Calculated properties

polar orthorhombic (Pca21) HfO₂ with Ag on 6.25% of the cation sites and compensating vacancies on 4.69% of the O sites, no applied stress, random alloy modelled by one Hf₃₀Ag₂O₆₁ SQS, single-domain, axis convention: 1 the longest axis, 3 parallel to P on the fluorite-referenced branch by DFT-LDA (remark: not checked against measurements) -> 33 component of the piezoelectric stress tensor e -0.76 C/m², 31 component of the piezoelectric stress tensor e 0.94 C/m², 32 component of the piezoelectric stress tensor e -1.18 C/m², 15 component of the piezoelectric stress tensor e 0.64 C/m², 24 component of the piezoelectric stress tensor e 1.12 C/m²
oxygen-deficient, aluminum-doped ZrO₂ in the polar Pca21 structure (compensating vacancies on 3.12% of O sites, dopants on 12.5% of cation sites and filling adjacent cation layers one by one along the c axis), stress-free Zr₂₈Al₄O₆₂ cell, monodomain, 1 = long axis, 3 = polarization direction with fluorite as the nonpolar reference by HSE06 hybrid DFT (remark: not checked against measurements; the polar phase is strongly distorted) -> 33 component of the piezoelectric stress tensor e -1.11 C/m², 31 component of the piezoelectric stress tensor e -2.15 C/m², 32 component of the piezoelectric stress tensor e -1.67 C/m², 15 component of the piezoelectric stress tensor e -0.18 C/m², 24 component of the piezoelectric stress tensor e 0.85 C/m²
polar orthorhombic (Pca21) HfO₂ with Ba on 6.25% of the cation sites and compensating vacancies on 3.12% of the O sites, film orientation (111), biaxial strain 0%, alloy model: one Hf₃₀Ba₂O₆₂ SQS, domain state: single, tensor axes: 1 = long axis, 3 = P direction from the fluorite reference by r²SCAN+rVV10 (remark: not checked against measurements) -> 33 component of the piezoelectric stress tensor e -1.50 C/m², 31 component of the piezoelectric stress tensor e -1.58 C/m², 32 component of the piezoelectric stress tensor e -1.80 C/m², 15 component of the piezoelectric stress tensor e -0.32 C/m², 24 component of the piezoelectric stress tensor e 0.44 C/m²
wurtzite-structure Al₀.₆₇Sc₀.₃₃N containing 2.08 at.% magnesium and 2.08 at.% silicon relative to total cations, cell and ions relaxed to zero stress, one Al₃₀Sc₁₆SiMgN₄₈ SQS cell, single ferroelectric domain by r2SCAN meta-GGA (remark: not checked against measurements) -> 33 component of the piezoelectric stress tensor e 2.40 C/m², 31 component of the piezoelectric stress tensor e -0.69 C/m², 15 component of the piezoelectric stress tensor e -0.23 C/m², e31,f piezoelectric coefficient of a substrate-clamped film -2.16 C/m²
wurtzite-structure GaN containing 4.17 at.% beryllium and 4.17 at.% germanium relative to total cations, cell and ions relaxed to zero stress, one Ga₄₄Be₂Ge₂N₄₈ SQS cell, single ferroelectric domain by DFT-LDA (remark: not checked against measurements) -> 33 component of the piezoelectric stress tensor e 0.77 C/m², 31 component of the piezoelectric stress tensor e -0.45 C/m², 15 component of the piezoelectric stress tensor e -0.30 C/m², e31,f piezoelectric coefficient of a substrate-clamped film -0.63 C/m²